- methylated amorphous SiO2 (a model of SiOCH), with 2.8 Si-CH3 and 1.4 OH per nm², reaction O-H* + Ta(NMe2)5 → O-Ta(NMe2)4* + HNMe2 (Ta(NMe2)5 = pentakis(dimethylamido)tantalum), 1.45 nm² cell: r2SCAN+rVV10 (remark: one patch of a glass that a learned potential made; the slab may have a lower form) Bader charge of the reacting O atom at the transition state -1.55 e, Bader charge of the reacting H atom at the transition state 0.59 e, Bader charge of the reacting Ta atom at the transition state 2.63 e, Bader charge of the reacting N atom at the transition state -1.22 e